DFT results

* near-interface oxygen vacancy in the Al2O3/Ga-terminated GaAs(001) stack, 4.7 Å into the amorphous Al2O3 from interface 2, the lower cation-terminated (001) face of GaAs against Al2O3, at a site bonded to 4 Al: TASK (remark: one site in one model; shallow levels aren't counted; includes a wider rearrangement of the stack; a lower structure may be missing) equilibrium trap charge state with the Fermi level at E_v of GaAs 2 e, most stable defect charge when the Fermi energy is at the bottom of the GaAs conduction band 0.00 e